Calculated properties

With r²SCAN+rVV10, we obtain for AuSnAsTe3 (space group P2_1/m) a nearest-neighbour As–Te distance of 2.65 Å, a nearest-neighbour Au–Te distance of 2.71 Å and a nearest-neighbour Sn–Te distance of 3.09 Å.
With DFT (r2SCAN), we obtain for TiCuB (space group Cmcm) a distance between nearest boron atoms of 1.75 Å, a nearest-neighbour Cu–B distance of 2.26 Å and a nearest-neighbour Ti–B distance of 2.33 Å.
With DFT (r2SCAN), we obtain for Sc2FeAl3 (space group P6_3/mmc) a nearest-neighbour Fe–Al distance of 2.60 Å and a nearest-neighbour Sc–Al distance of 3.01 Å.
With DFT (r2SCAN), we obtain for V12CrSn3 (space group Pmmm) a distance between nearest vanadium atoms of 2.24 Å, a nearest-neighbour V–Cr distance of 2.59 Å and a nearest-neighbour V–Sn distance of 2.73 Å.
With r²SCAN+rVV10, we obtain for C15H13ClN2O2 (space group P-1) a nearest-neighbour H–N distance of 1.03 Å, a nearest-neighbour C–H distance of 1.08 Å, a nearest-neighbour C–O distance of 1.23 Å, a nearest-neighbour C–N distance of 1.29 Å, a distance between nearest carbon atoms of 1.39 Å and a nearest-neighbour C–Cl distance of 1.74 Å.
With r²SCAN+rVV10, we obtain for Na3Pu3SnSe8 (space group R-3m) a nearest-neighbour Sn–Se distance of 2.77 Å, a nearest-neighbour Pu–Se distance of 2.90 Å and a nearest-neighbour Na–Se distance of 3.00 Å.
With DFT (r2SCAN), we obtain for Ba2RhAg2 (space group C2/m) a nearest-neighbour Rh–Ag distance of 2.73 Å and a nearest-neighbour Ba–Rh distance of 3.08 Å.
With r²SCAN+rVV10, we obtain for Sb3Te2S2 (space group C2/m) a nearest-neighbour Sb–S distance of 2.69 Å and a nearest-neighbour Sb–Te distance of 3.02 Å.
With r²SCAN+rVV10, we obtain for KEuVSe4 (space group P2_1/m) a nearest-neighbour V–Se distance of 2.27 Å, a nearest-neighbour Eu–Se distance of 3.03 Å and a nearest-neighbour K–Se distance of 3.31 Å.
With DFT (r2SCAN), we obtain for Zr5InGa2 (space group I4/mcm) a distance between nearest gallium atoms of 2.71 Å, a nearest-neighbour Zr–Ga distance of 2.82 Å and a nearest-neighbour Zr–In distance of 3.03 Å.
With r²SCAN+rVV10, we obtain for TaV2Te6 (space group C2/m) a nearest-neighbour V–Te distance of 2.65 Å and a nearest-neighbour Ta–Te distance of 2.75 Å.
With DFT (r2SCAN), we obtain for ThSiO4 (space group P2_1/c) a nearest-neighbour Si–O distance of 1.62 Å and a nearest-neighbour Th–O distance of 2.39 Å.
With DFT (r2SCAN), we obtain for Co3VSe2S2 (space group Cmm2) a nearest-neighbour Co–S distance of 2.23 Å, a nearest-neighbour V–S distance of 2.24 Å and a nearest-neighbour V–Se distance of 2.35 Å.
With DFT (r2SCAN), we obtain for Rb2Si2O5 (space group C2/c) a nearest-neighbour Si–O distance of 1.57 Å and a nearest-neighbour Rb–O distance of 2.74 Å.
With DFT (r2SCAN), we obtain for ZnAl2B28 (space group P1) a distance between nearest boron atoms of 1.72 Å, a nearest-neighbour Al–B distance of 2.05 Å and a nearest-neighbour Zn–B distance of 2.17 Å.
Calculations on Ca6N2Se3 (space group R-3c) with DFT (r2SCAN) yield a nearest-neighbour Ca–N distance of 2.34 Å and a nearest-neighbour Ca–Se distance of 3.02 Å.
Calculations on CsCuTc2O8 (space group P-3) with DFT (r2SCAN) yield a nearest-neighbour Tc–O distance of 1.72 Å, a nearest-neighbour Cu–O distance of 2.07 Å and a nearest-neighbour Cs–O distance of 3.20 Å.
With DFT (r2SCAN), we obtain for Sr2PtGaN (space group P21/m) a nearest-neighbour Ga–N distance of 1.87 Å, a nearest-neighbour Pt–Ga distance of 2.41 Å and a nearest-neighbour Sr–N distance of 2.51 Å.
With DFT (r2SCAN), we obtain for HfNi2Al5 (space group I4/mmm) a nearest-neighbour Ni–Al distance of 2.40 Å and a nearest-neighbour Hf–Al distance of 2.81 Å.
Calculations on ScTi3Zn4 (space group P4/mmm) with DFT (r2SCAN) yield a nearest-neighbour Ti–Zn distance of 2.72 Å and a nearest-neighbour Sc–Zn distance of 2.80 Å.
Calculations on Ba2Au2Bi (space group Immm) with r²SCAN+rVV10 yield a distance between nearest gold atoms of 2.79 Å, a nearest-neighbour Au–Bi distance of 3.21 Å and a nearest-neighbour Ba–Au distance of 3.31 Å.
Calculations on CaHf2ZrN4 (space group Imma) with DFT (r2SCAN) yield a nearest-neighbour Hf–N distance of 2.22 Å, a nearest-neighbour Zr–N distance of 2.33 Å and a nearest-neighbour Ca–N distance of 2.37 Å.
With DFT (r2SCAN), we obtain for La3MgCu3 (space group Cmcm) a distance between nearest copper atoms of 2.50 Å, a nearest-neighbour Mg–Cu distance of 2.93 Å and a nearest-neighbour La–Cu distance of 2.99 Å.
With r²SCAN+rVV10, we obtain for C15H24N2O4 (space group P1) a nearest-neighbour H–N distance of 1.03 Å, a nearest-neighbour C–H distance of 1.08 Å, a nearest-neighbour C–O distance of 1.25 Å and a distance between nearest carbon atoms of 1.39 Å.
Calculations on CuAl5Te8 (space group P-42m) with r²SCAN+rVV10 yield a nearest-neighbour Cu–Te distance of 2.58 Å and a nearest-neighbour Al–Te distance of 2.60 Å.
With DFT (r2SCAN), we obtain for Y5ON4 (space group Immm) a nearest-neighbour Y–N distance of 2.36 Å and a nearest-neighbour Y–O distance of 2.43 Å.
Calculations on ScZr5Al3 (space group P6_3/mcm) with DFT (r2SCAN) yield a nearest-neighbour Zr–Al distance of 2.81 Å, a distance between nearest scandium atoms of 2.97 Å and a distance between nearest zirconium atoms of 2.97 Å.
Calculations on Sr2Rh2Al3 (space group C2/m) with DFT (r2SCAN) yield a nearest-neighbour Rh–Al distance of 2.53 Å and a nearest-neighbour Sr–Rh distance of 3.10 Å.
Calculations on Zr3PdSb7 (space group Pnma) with DFT (r2SCAN) yield a nearest-neighbour Pd–Sb distance of 2.69 Å and a nearest-neighbour Zr–Sb distance of 2.98 Å.
Calculations on Rb2K3PuO6 (space group C2/m) with DFT (r2SCAN) yield a nearest-neighbour Pu–O distance of 2.00 Å, a nearest-neighbour K–O distance of 2.65 Å and a nearest-neighbour Rb–O distance of 2.82 Å.
With DFT (r2SCAN), we obtain for Ba2PdAg3Sn4 (space group P-4m2) a nearest-neighbour Ag–Sn distance of 2.74 Å, a nearest-neighbour Pd–Sn distance of 2.74 Å and a nearest-neighbour Ba–Pd distance of 3.66 Å.
Calculations on Ag3PoF7 (space group Cm) with DFT (r2SCAN) yield a nearest-neighbour Po–F distance of 2.13 Å and a nearest-neighbour Ag–F distance of 2.28 Å.